Simulation summary

1. W (space group Im-3m, no. 229), chlorine atoms randomly occupying tungsten lattice sites, mean over directions with stationary atoms, 3.0 defects for every 100 sites of the host lattice: PBEsol + Kubo-Greenwood (remark: spin-orbit coupling, which is left out, would probably raise it) ρ_res 34.8 μΩ·cm, specific residual resistivity of the defects ρ0/c 12 μΩ cm per % of sites
2. NiSi (space group Pnma), randomly placed Ti atoms on Ni sites, 3.1 per 100 lattice sites, or 6% of the Ni sites, atoms at rest, averaged over directions: PBEsol + Kubo-Greenwood ρ_res 110 μΩ·cm, specific residual resistivity of the defects ρ0/c 35 μΩ cm per % of sites